DFT results

Task: estimate the PBE+D3(BJ) result for demicheleite-(Br) (BiSBr) (-1% biaxial strain in the (010) plane).
Answer: m$_{e}$* 0.38 m_e

Q: What does PBE give for KScHf2O6 in Pmm2?
A: The volume per atom is 14.5 Å³/atom.